* VRhIr2 (Cmcm): DFT (r2SCAN) ρλ figure of merit along the worst transport axis 13.9 ×10⁻¹⁶ Ω m²
* YPt4 (Imma): DFT (r2SCAN) ρλ figure of merit along the worst transport axis 28.8 ×10⁻¹⁶ Ω m²
* Ti3GaCN (P-3m1): DFT (r2SCAN) average volume per atom 12 Å^3/atom
* FeIn2S4 (iron diindium tetrasulfide) (Fd-3m): DFT (r2SCAN) iron 3d occupation number per atom 6.3, occupied Fe 3d band centre relative to the VBM -3.48 eV, indium 5s occupation number per atom 0.9, occupied In 5s band centre relative to the VBM -7.12 eV, indium 5p occupation number per atom 1.5, sulfur 3p occupation number per atom 4.8